DFT results

Formula; Case; Method; Remark; Result
dissociation of adsorbed MoOCl3 into adsorbed MoOCl2 and Cl on Mo(110); -; harmonic transition-state theory on RPBE//rev-vdW-DF2; it probably has a faster way to split; "log10 kf(200 °C) in s⁻¹ 10.6; log10 kf(300 °C) in s⁻¹ 10.9; log10 kf(400 °C) in s⁻¹ 11.1; log10 of the reverse rate constant in s⁻¹ at 300 °C, per site at unit coverages 5.9; log10 γ at 300 °C, γ = reaction probability per gas-surface collision 0.0"
reaction Ru(EtCp)(dmpd)* + O* → Ru(CH3C(CH)CHC(CH2)CH3)(EtCp)* + OH* on Ru(10-15); dmpd: 2,4-dimethylpentadienyl; harmonic transition-state theory on optB88-vdW//rev-vdW-DF2; "the same calculation in rev-vdW-DF2 missed its lab check on barriers; a lower minimum lies just before the saddle"; "log10 k_fwd (s⁻¹ per site, unit coverages) at 200 °C 10.4; log10 k_fwd (s⁻¹ per site, unit coverages) at 300 °C 10.7; log10 k_fwd (s⁻¹ per site, unit coverages) at 400 °C 11.0"
fragmentation of a C6 chain adsorbed on Rh(111) into surface-bound CCCCC and an adsorbed carbon monomer; chain-C6: a chain of bare carbon atoms; harmonic transition-state theory on optB88-vdW//rev-vdW-DF2; the same calculation in rev-vdW-DF2 missed its lab check on barriers; "log10 kf(200 °C) in s⁻¹ -1.5; log10 kf(300 °C) in s⁻¹ 0.9; log10 kf(400 °C) in s⁻¹ 2.5; log10 of the reverse rate constant in s⁻¹ at 300 °C, per site at unit coverages 0.5"